Q: What does r²SCAN give for HgAu2SiSeTe3 (space group P1) (remark: doubtful: it includes the strain energy of another functional's geometry)?
A: The energy of formation is -0.1 eV per atom.

Q: What does HSE give for Al5Rh (space group P4/mmm) (remark: doubtful: it includes the strain energy of another functional's geometry)?
A: The energy of formation is -0.4 eV per atom.

Q: What does SCAN give for Ta2HfBaO8 (space group P-3m1)?
A: The energy of formation is -3.3 eV per atom.

Task: estimate the optB88-vdW result for Sn2Hg2STe3 (space group Pmmm) (remark: doubtful: it includes the strain energy of another functional's geometry).
Answer: energy of formation -0.2 eV per atom